Within HSE06 hybrid DFT, interstitial Be in theta-Al2O3 (C2/m) (in the lowest form on its migration path) (remark: a rival form or path lies close; not checked against measurements) is found to have a ΔV_rel (q = +2, EF = EV) of 5.5 Å³ and a relaxation volume in charge state +2 with the Fermi level at the conduction band minimum of 20.1 Å³.
Within HSE06 hybrid DFT, interstitial Rh in monoclinic HfO2 (P21/c) (in its lowest form at each charge) (remark: not checked against measurements) is found to have a ΔV_rel (q = -1, EF = EV) of 8.8 Å³, a relaxation volume in charge state -1 with the Fermi level at the conduction band minimum of 8.7 Å³, a slope of defect formation energy vs. (001) biaxial tensile strain, charge state -1, Fermi level at VBM of -228 meV/% and a strain coefficient of the formation energy for uniaxial stress along [100], tension positive, charge state q = -1, EF = VBM of -72 meV/%.
Within r2SCAN meta-GGA, P_Se in zinc(II) selenide (lowest formation energy configuration for each q) (remark: not checked against measurements) is found to have a ΔV_rel (q = -1, EF = EV) of -5.6 Å³, a relaxation volume in charge state -1 with the Fermi level at the conduction band minimum of -16.1 Å³, a slope of defect formation energy vs. (001) biaxial tensile strain, charge state -1, Fermi level at VBM of 19 meV/% and a strain coefficient of the formation energy for uniaxial stress along [110], tension positive, charge state q = -1, EF = VBM of 9 meV/%.
Within r2SCAN meta-GGA, the (C_O + Nb_Zr) complex in monoclinic zirconium dioxide (lowest formation energy configuration for each q) (remark: not checked against measurements) is found to have a ΔV_rel (q = -1, EF = EV) of 2.9 Å³, a relaxation volume in charge state -1 with the Fermi level at the conduction band minimum of 2.8 Å³, a slope of defect formation energy vs. (001) biaxial tensile strain, charge state -1, Fermi level at VBM of -19 meV/% and a strain coefficient of the formation energy for uniaxial stress along [100], tension positive, charge state q = -1, EF = VBM of -51 meV/%.